Simulation summary

a-HfO2 with a surface OH coverage of 6.7 per nm², reaction O-[C3H9Si]* + HfCp(OMe)3 → O-Hf(C5H5)(OMe)2* + [C3H9Si]OMe (HfCp(OMe)3 = (cyclopentadienyl)trimethoxohafnium) at a full inhibitor layer of (dimethylamino)trimethylsilane (bound by SiMe3(NMe2) + H* → SiC3H9* + C2H7N; 2.5 per nm²), supercell area of 1.19 nm² / r2SCAN+rVV10 (remark: not checked against measurements; one patch of a glass that a learned potential made) / ΔEr for forming the adsorbed products from the non-interacting reactants: -0.09 eV